{"formula": "Ba5Sb", "sg": "P4/mmm", "xc": "r²SCAN", "mean Bader basin volume V_Bader of Ba [Å^3]": 59.6, "mean Bader basin volume V_Bader of Sb [Å^3]": 54.3}
{"formula": "Y3Ir8Cu", "sg": "R3m", "xc": "r²SCAN", "mean Bader basin volume V_Bader of Y [Å^3]": 13.7, "mean Bader basin volume V_Bader of Ir [Å^3]": 19.2, "mean Bader basin volume V_Bader of Cu [Å^3]": 13.7}
{"formula": "CaLu2", "sg": "Fd-3m", "xc": "r²SCAN", "mean Bader basin volume V_Bader of Ca [Å^3]": 17.9, "mean Bader basin volume V_Bader of Lu [Å^3]": 42.8}
{"formula": "La2RhAu3Sn4", "sg": "P-4m2", "xc": "r²SCAN", "mean Bader basin volume V_Bader of La [Å^3]": 24.1, "mean Bader basin volume V_Bader of Rh [Å^3]": 22.4, "mean Bader basin volume V_Bader of Au [Å^3]": 26.4, "mean Bader basin volume V_Bader of Sn [Å^3]": 22.3}
{"formula": "ScNbRu2", "sg": "Pmma", "xc": "r²SCAN", "mean Bader basin volume V_Bader of Sc [Å^3]": 9.9, "mean Bader basin volume V_Bader of Nb [Å^3]": 13.2, "mean Bader basin volume V_Bader of Ru [Å^3]": 20.6}
{"formula": "Ba3TiAs3", "sg": "Cmce", "xc": "r2SCAN+rVV10", "mean Bader basin volume V_Bader of Ba [Å^3]": 30.5, "mean Bader basin volume V_Bader of Ti [Å^3]": 12.1, "mean Bader basin volume V_Bader of As [Å^3]": 41.9}
{"formula": "Mg5Ga5Al2", "sg": "C2/m", "xc": "r²SCAN", "mean Bader basin volume V_Bader of Mg [Å^3]": 7.1, "mean Bader basin volume V_Bader of Ga [Å^3]": 30.9, "mean Bader basin volume V_Bader of Al [Å^3]": 18.0}
{"formula": "Sr(OH)I·4H2O", "sg": "P-1", "xc": "r2SCAN+rVV10", "mean Bader basin volume V_Bader of Sr [Å^3]": 16.7, "mean Bader basin volume V_Bader of O [Å^3]": 16.5, "mean Bader basin volume V_Bader of H [Å^3]": 2.2, "mean Bader basin volume V_Bader of I [Å^3]": 51.6}
{"formula": "Ti6IrAu", "sg": "Pm-3", "xc": "r²SCAN", "mean Bader basin volume V_Bader of Ti [Å^3]": 12.1, "mean Bader basin volume V_Bader of Ir [Å^3]": 28.8, "mean Bader basin volume V_Bader of Au [Å^3]": 27.2}
{"formula": "Ca3Ag9Ga2", "sg": "Immm", "xc": "r²SCAN", "mean Bader basin volume V_Bader of Ca [Å^3]": 14.8, "mean Bader basin volume V_Bader of Ag [Å^3]": 23.5, "mean Bader basin volume V_Bader of Ga [Å^3]": 19.3}
{"formula": "TaNi2Ir", "sg": "Cmcm", "xc": "r²SCAN", "mean Bader basin volume V_Bader of Ta [Å^3]": 12.0, "mean Bader basin volume V_Bader of Ni [Å^3]": 11.2, "mean Bader basin volume V_Bader of Ir [Å^3]": 17.7}
{"formula": "Sr5(PO4)3Br", "sg": "P63/m", "xc": "r²SCAN", "mean Bader basin volume V_Bader of Sr [Å^3]": 16.8, "mean Bader basin volume V_Bader of P [Å^3]": 2.8, "mean Bader basin volume V_Bader of O [Å^3]": 15.7, "mean Bader basin volume V_Bader of Br [Å^3]": 30.9}
{"formula": "Ga(SO4)F", "sg": "P-1", "xc": "r²SCAN", "mean Bader basin volume V_Bader of Ga [Å^3]": 6.6, "mean Bader basin volume V_Bader of S [Å^3]": 3.3, "mean Bader basin volume V_Bader of O [Å^3]": 14.3, "mean Bader basin volume V_Bader of F [Å^3]": 13.1}
{"formula": "Gd3Si2S8At", "sg": "C2/c", "xc": "r²SCAN", "mean Bader basin volume V_Bader of Gd [Å^3]": 17.2, "mean Bader basin volume V_Bader of Si [Å^3]": 5.2, "mean Bader basin volume V_Bader of S [Å^3]": 27.2, "mean Bader basin volume V_Bader of At [Å^3]": 45.8}
{"formula": "Sc4AlC2S", "sg": "P-6m2", "xc": "r²SCAN", "mean Bader basin volume V_Bader of Sc [Å^3]": 10.5, "mean Bader basin volume V_Bader of Al [Å^3]": 32.6, "mean Bader basin volume V_Bader of C [Å^3]": 17.9, "mean Bader basin volume V_Bader of S [Å^3]": 22.8}
{"formula": "LiVP2O7", "sg": "P21", "xc": "r2SCAN+U", "mean Bader basin volume V_Bader of Li [Å^3]": 3.5, "mean Bader basin volume V_Bader of V [Å^3]": 8.0, "mean Bader basin volume V_Bader of P [Å^3]": 2.8, "mean Bader basin volume V_Bader of O [Å^3]": 15.9}
{"formula": "Cs2NiAs2", "sg": "Cmcm", "xc": "r2SCAN+rVV10", "mean Bader basin volume V_Bader of Cs [Å^3]": 37.1, "mean Bader basin volume V_Bader of Ni [Å^3]": 15.7, "mean Bader basin volume V_Bader of As [Å^3]": 33.0}
{"formula": "Pd4P", "sg": "I41/a", "xc": "r²SCAN", "mean Bader basin volume V_Bader of Pd [Å^3]": 15.7, "mean Bader basin volume V_Bader of P [Å^3]": 11.4}
{"formula": "MnSn4Se5", "sg": "I4", "xc": "r2SCAN+rVV10", "mean Bader basin volume V_Bader of Mn [Å^3]": 13.8, "mean Bader basin volume V_Bader of Sn [Å^3]": 23.8, "mean Bader basin volume V_Bader of Se [Å^3]": 30.0}
{"formula": "SrIrZn", "sg": "Imma", "xc": "r²SCAN", "mean Bader basin volume V_Bader of Sr [Å^3]": 17.0, "mean Bader basin volume V_Bader of Ir [Å^3]": 25.1, "mean Bader basin volume V_Bader of Zn [Å^3]": 16.3}
{"formula": "Y2Nb4Ga3C3", "sg": "C2/c", "xc": "r²SCAN", "mean Bader basin volume V_Bader of Y [Å^3]": 15.1, "mean Bader basin volume V_Bader of Nb [Å^3]": 14.2, "mean Bader basin volume V_Bader of Ga [Å^3]": 21.7, "mean Bader basin volume V_Bader of C [Å^3]": 12.8}
{"formula": "Ba2NAt", "sg": "R-3m", "xc": "r2SCAN+rVV10", "mean Bader basin volume V_Bader of Ba [Å^3]": 28.5, "mean Bader basin volume V_Bader of N [Å^3]": 22.8, "mean Bader basin volume V_Bader of At [Å^3]": 49.5}
{"formula": "D03 V3Al", "xc": "r²SCAN", "mean Bader basin volume V_Bader of V [Å^3]": 14.0, "mean Bader basin volume V_Bader of Al [Å^3]": 14.9}
{"formula": "RbUI2Br8", "sg": "P-1", "xc": "r2SCAN+rVV10", "mean Bader basin volume V_Bader of Rb [Å^3]": 29.1, "mean Bader basin volume V_Bader of U [Å^3]": 18.6, "mean Bader basin volume V_Bader of I [Å^3]": 43.9, "mean Bader basin volume V_Bader of Br [Å^3]": 38.0}
{"formula": "Sr2La3CoFe4O15", "sg": "R3m", "xc": "r2SCAN+U", "mean Bader basin volume V_Bader of Sr [Å^3]": 15.2, "mean Bader basin volume V_Bader of La [Å^3]": 17.5, "mean Bader basin volume V_Bader of Co [Å^3]": 6.9, "mean Bader basin volume V_Bader of Fe [Å^3]": 6.7, "mean Bader basin volume V_Bader of O [Å^3]": 11.5}
{"formula": "Ag2Sn3Te4", "sg": "C2/m", "xc": "r2SCAN+rVV10", "mean Bader basin volume V_Bader of Ag [Å^3]": 21.2, "mean Bader basin volume V_Bader of Sn [Å^3]": 26.1, "mean Bader basin volume V_Bader of Te [Å^3]": 34.9}
{"formula": "Pb5(PO4)3Br", "sg": "P63/m", "xc": "r²SCAN", "mean Bader basin volume V_Bader of Pb [Å^3]": 21.2, "mean Bader basin volume V_Bader of P [Å^3]": 2.9, "mean Bader basin volume V_Bader of O [Å^3]": 15.1, "mean Bader basin volume V_Bader of Br [Å^3]": 29.7}
{"formula": "La2Pt4Ge3P", "sg": "P-4m2", "xc": "r²SCAN", "mean Bader basin volume V_Bader of La [Å^3]": 20.8, "mean Bader basin volume V_Bader of Pt [Å^3]": 22.0, "mean Bader basin volume V_Bader of Ge [Å^3]": 15.4, "mean Bader basin volume V_Bader of P [Å^3]": 16.1}
{"formula": "LaTa3O9", "sg": "P21/m", "xc": "r²SCAN", "mean Bader basin volume V_Bader of La [Å^3]": 18.1, "mean Bader basin volume V_Bader of Ta [Å^3]": 9.1, "mean Bader basin volume V_Bader of O [Å^3]": 13.9}
{"formula": "Sc3NiCu2", "sg": "Cmmm", "xc": "r²SCAN", "mean Bader basin volume V_Bader of Sc [Å^3]": 11.3, "mean Bader basin volume V_Bader of Ni [Å^3]": 21.9, "mean Bader basin volume V_Bader of Cu [Å^3]": 21.6}
{"formula": "V2Ga", "sg": "Cmcm", "xc": "r²SCAN", "mean Bader basin volume V_Bader of V [Å^3]": 12.2, "mean Bader basin volume V_Bader of Ga [Å^3]": 16.7}
{"formula": "CsAg2ZrCl8", "sg": "P-1", "xc": "r2SCAN+rVV10", "mean Bader basin volume V_Bader of Cs [Å^3]": 36.4, "mean Bader basin volume V_Bader of Ag [Å^3]": 21.0, "mean Bader basin volume V_Bader of Zr [Å^3]": 11.7, "mean Bader basin volume V_Bader of Cl [Å^3]": 29.2}